1. Al₂GaAs₃, (100)-cut slab, about 10 Å thick ({110} on the underlying cubic axes): HSE06@PBE ionisation energy 5.60 eV